Simulation summary

At the optB86b-vdW level, a W atom occupying a Ti lattice site (W_Ti) in IrSiTi (space group #62) (substituted fraction x = 1/8) shows a density of states within about 0.4 eV of the Fermi level of 0.590 states/eV per atom.
At the GGA-PBEsol level, a Re atom occupying a Mn lattice site (Re_Mn) (12-fold site) in C6Mn23 (space group #225) (substituted fraction x = 1/23) (remark: doubtful) shows a density of states within about 0.4 eV of the Fermi level of 1.114 states/eV per atom, a spin polarisation near the Fermi level of 6.25 %, a net spin moment of the cell of 11.21 μB and a largest spin moment on one atom of 1.807 μB.